{"compound": "clean ruthenium (0001) versus OH-terminated amorphous TiO2 (4.1 OH/nm²)", "system": "initial uptake of tricarbonyl(trimethylenemethane)ruthenium after the inhibitor acetic acid (100 Pa; a full layer wherever it stays), gas-phase precursor at a pressure of 10 Pa", "method": "transition-state theory on r2SCAN+rVV10 (no better than guessing on published processes)", "remark": "this method missed its lab check on sticking probabilities; first steps on ideal surfaces, not a film's selectivity; one patch of a glass that a learned potential made; this approach missed its lab check on selectivity; uptake on Ru(0001) is rough; uptake on TiO2 may be too high", "log10 of the uptake rate on Ru(0001) over that on TiO2 (150 °C)": -9.7, "log10 of the uptake rate on Ru(0001) over that on TiO2 (250 °C)": -7.9, "log10 of the uptake rate on Ru(0001) over that on TiO2 (350 °C)": -6.7}